First-principles data

| Crystal | Space group | Theory | Remark | Result |
|---|---|---|---|---|
| Ti8Ge2C3N3 | #164 | r2SCAN | metallic, and in good metals electrons carry most of the heat | B/G 1.43; compressional wave velocity 8.64 km/s; v_t 5.19 km/s; Debye sound velocity v_D 5.74 km/s; Debye temperature T_D 760 K; glass limit of κ_lat 2.1 W/m-K |
| Au3Ga2Sn | #51 | r2SCAN | - | interband ε_2 at 3 eV 10; interband ε_2 at 5 eV 4.6 |
| Na2HgMnI6 | R3 | r²SCAN+U+rVV10 shifted to the HSE06 gap | - | long-wavelength refractive index 2.12; high-frequency dielectric constant 4.51; optical constant n at 589 nm 2.27; long-wavelength refractive-index anisotropy 0.054; birefringence at 589 nm 0.084; direct optical absorption onset E_onset at 1 μm⁻¹ 2.71 eV |
| Ta6VMn5 | Cmmm | r2SCAN | - | Ta 5d projected DOS at the Fermi level (states/eV per Ta atom) 0.21; V 3d projected DOS at the Fermi level (states/eV per V atom) 0.88; Mn 3d projected DOS at the Fermi level (states/eV per Mn atom) 0.33 |
| NaTlCeCl6 | P-31c | r²SCAN+rVV10 | - | Tl 6s electron count per atom (filled states) 1.9; band center ε_6s − E_VBM of occupied Tl states -2.77 eV; Tl 6p electron count per atom (filled states) 0.7; Ce 5d electron count per atom (filled states) 2.0; Ce 4f electron count per atom (filled states) 1.0; band center ε_4f − E_VBM of occupied Ce states -1.52 eV |
| NaSn5 | P-421m | r2SCAN | - | DOS(E_F) 0.16 per eV per atom |
| RaVN2 | Cmce | r²SCAN shifted to the HSE06 gap | - | refractive index at 589 nm for light polarized along a 2.38; refractive index n_b at 589 nm 3.57; index of refraction along c at a wavelength of 589 nm 4.59 |
| LaPtSi | #187 | r2SCAN | - | La 5d projected DOS at the Fermi level (states/eV per La atom) 0.62; La 4f projected DOS at the Fermi level (states/eV per La atom) 0.091; Pt 5d projected DOS at the Fermi level (states/eV per Pt atom) 0.36; Si 3p projected DOS at the Fermi level (states/eV per Si atom) 0.71 |